Simulation summary

Formula & Space group & Theory & Result \\
\hline
orthorhombic N2 Nb1 Ti3 & Imma, no. 74 & LDA & theoretical band gap 0.00 eV \\
tetragonal P3 Sc2 Y1 & I4/mmm, no. 139 & HSE06 & density of states within about 0.2 eV of the Fermi level 0.064 states/eV per atom \\